{"formula": "Sr2ScTaO6", "sg": "P4/mmm", "case": "on the lattice of Ba2ScTaO6", "xc": "r2SCAN", "average distance from each atom to its closest neighbor [Å]": 2.166, "average distance from the Sr site to its 12 nearest neighbors [Å]": 2.930}
{"formula": "AlGaIn3N5", "sg": "R3m", "case": "uniaxial strain ∥ [11-20]: -2.25%, transverse dimensions constant", "xc": "HSE06", "average distance from each atom to its closest neighbor [Å]": 2.002, "min. Ga–1NN distance [Å]": 1.911, "distance from gallium to the furthest atom in its first coordination sphere [Å]": 2.031}
{"formula": "InPbSb", "sg": "P6_3mc", "case": "+3% (0001) biaxial strain, out-of-plane dimension fixed", "xc": "r2SCAN", "average distance from each atom to its closest neighbor [Å]": 3.127, "min. Sb–1NN distance [Å]": 3.106, "distance from antimony to the furthest atom in its first coordination sphere [Å]": 3.169}
{"formula": "PbBiTe3", "sg": "P21/m", "case": "on the lattice of GeBiTe3", "xc": "r²SCAN+rVV10", "average distance from each atom to its closest neighbor [Å]": 3.040, "average distance from the Pb site to its 6 nearest neighbors [Å]": 3.115}